Calculated properties

r2SCAN predicts that NaBaRh4P4 [Cmmm] has a mean Bader basin volume (Na) of 10.5 Å³, a mean Bader basin volume (Ba) of 25.9 Å³, a mean Bader basin volume (Rh) of 17.2 Å³ and a mean Bader basin volume (P) of 21.6 Å³.
r2SCAN predicts that Na3NiMn3S8 [R-3m] has a mean Bader basin volume (Na) of 9.2 Å³, a mean Bader basin volume (Ni) of 9.8 Å³, a mean Bader basin volume (Mn) of 9.6 Å³ and a mean Bader basin volume (S) of 26.7 Å³.
r²SCAN+rVV10 predicts that TlGdSiS4 [P21] has a mean Bader basin volume (Tl) of 30.5 Å³, a mean Bader basin volume (Gd) of 16.7 Å³, a mean Bader basin volume (Si) of 5.3 Å³ and a mean Bader basin volume (S) of 29.6 Å³.
r2SCAN predicts that Cu4Au4Ge [I4/mmm] has a mean Bader basin volume (Cu) of 11.8 Å³, a mean Bader basin volume (Au) of 18.3 Å³ and a mean Bader basin volume (Ge) of 14.2 Å³.
r2SCAN gives Pt9InSn2 [P4/mmm] a mean Bader basin volume (Pt) of 17.2 Å³, a mean Bader basin volume (In) of 12.8 Å³ and a mean Bader basin volume (Sn) of 13.4 Å³.
r2SCAN predicts that ScZrPdZn [P4mm] has a mean Bader basin volume (Sc) of 11.5 Å³, a mean Bader basin volume (Zr) of 15.8 Å³, a mean Bader basin volume (Pd) of 24.4 Å³ and a mean Bader basin volume (Zn) of 21.4 Å³.
r2SCAN predicts that La2RuIrGe4 [Amm2] has a mean Bader basin volume (La) of 22.0 Å³, a mean Bader basin volume (Ru) of 20.1 Å³, a mean Bader basin volume (Ir) of 23.1 Å³ and a mean Bader basin volume (Ge) of 19.9 Å³.
r2SCAN gives Al4GeO8 [C2/m] a mean Bader basin volume (Al) of 3.4 Å³, a mean Bader basin volume (Ge) of 6.0 Å³ and a mean Bader basin volume (O) of 13.6 Å³.
r2SCAN predicts that NdCuS2 [P21/c] has a mean Bader basin volume (Nd) of 18.4 Å³, a mean Bader basin volume (Cu) of 12.9 Å³ and a mean Bader basin volume (S) of 24.2 Å³.
r2SCAN predicts that Pd2TaAl [P4/mmm] has a mean Bader basin volume (Pd) of 19.5 Å³, a mean Bader basin volume (Ta) of 15.2 Å³ and a mean Bader basin volume (Al) of 6.0 Å³.
r2SCAN predicts that Y3RhO6 [R-3] has a mean Bader basin volume (Y) of 12.7 Å³, a mean Bader basin volume (Rh) of 12.5 Å³ and a mean Bader basin volume (O) of 14.3 Å³.
r²SCAN+rVV10 predicts that Ca6IrSb2 [P-62m] has a mean Bader basin volume (Ca) of 16.2 Å³, a mean Bader basin volume (Ir) of 55.5 Å³ and a mean Bader basin volume (Sb) of 53.3 Å³.